Calculated properties

Calculations on an O atom (bonded to 4 In; 3.65 Å from the defect) at an O vacancy (charge 0; the missing O was bonded to 3 In; nearest metals In at 1.5 Å, In at 1.9 Å, In at 2.7 Å, In at 2.8 Å and Zn at 2.9 Å) in amorphous In-Zn mixed oxide with a molar In-to-Zn ratio of 5:1 with r2SCAN (remark: such values missed their lab check; a learned potential made the glass) yield a quadrupole coupling C_Q of ¹⁷O of 2.35 MHz and a field-gradient asymmetry η of 0.78.
With LAK on r2SCAN geometries, we obtain for a Ga atom (bonded to 4 O; 3.23 Å from the defect) at an O vacancy holding two H (charge 0; as two H on metals; the missing O was bonded to 3 In and 1 Zn; nearest metals In at 2.0 Å, Zn at 2.1 Å, In at 2.2 Å, In at 2.3 Å and Zn at 3.6 Å) in amorphous phase of In-Ga-Zn-O with 2:1:2 cation stoichiometry (remark: such values missed their lab check; a learned potential made the glass) a quadrupole coupling C_Q of ⁷¹Ga of -12.2 MHz.
Calculations on B hopping between interstitial positions in Ta in Im-3m with r2SCAN (remark: this method missed its lab check on diffusivities) yield a migration barrier for diffusion in three dimensions (without zero-point energy) of 1.02 eV and a migration barrier for diffusion in three dimensions (with zero-point energy) of 0.99 eV.
With HSE06 (partly with r2SCAN force constants) + T-matrix and Boltzmann transport, we obtain for the Mn_Hf defect in monoclinic HfO2 in P21/c (defect charge -2, spin moment 5 μB, concentration 1·10²⁰ cm⁻³, neglecting scattering by free electrons and holes) (remark: the same calculation in r2SCAN missed its lab check on dopants that give free carriers; the defect's scattering is probably a little low; leaves out scattering by the defect's spin or reorientation; the host's anharmonic force constants fit less well than usual) a mean phonon-defect scattering rate from the force-constant change alone (1.5 THz) of 3.6 ns⁻¹, a mean phonon-defect scattering rate from the force-constant change alone (2 THz) of 22 ns⁻¹, a mean phonon-defect scattering rate from the force-constant change alone (3 THz) of 81 ns⁻¹, a mean phonon-defect scattering rate from the force-constant change alone (4 THz) of 60 ns⁻¹, a mean phonon-defect scattering rate from the force-constant change alone (6 THz) of 83 ns⁻¹ and a mean phonon-defect scattering rate from the force-constant change alone (8 THz) of 86 ns⁻¹.